Within HSE06 on r2SCAN geometries, a metal with a share of the trapped electrons at an O vacancy holding one H (charge -1; with two electrons trapped on metals) in amorphous indium gallium zinc oxide with an atomic ratio of In:Ga:Zn = 3:1:2 (remark: such values missed their lab check, which had only other elements; a learned potential made the glass; most sites may ionize in a larger cell; some sites include a lasting rearrangement of the glass; most sites are probably less stable than at charge +1) is found to have an unsigned ¹¹⁵In QCC (C_Q), avg. of 16 In sites of 275 MHz, a lowest absolute value of C_Q(¹¹⁵In) across 16 sites occupied by indium of 88 MHz, a ¹¹⁵In quadrupole coupling e²qQ/h (C_Q), largest magnitude among 16 sites occupied by In of 432 MHz, a standard deviation (1σ) of the magnitude of the ¹¹⁵In quadrupolar coupling constant C_Q over 16 In sites of 100 MHz, a ¹¹⁵In NMR quadrupolar coupling magnitude abs(C_Q), averaged over the 6 sites with 3 In–O bonds each of 339 MHz and a ¹¹⁵In NMR quadrupolar coupling magnitude abs(C_Q), averaged over the 4 sites with 4 In–O bonds each of 277 MHz.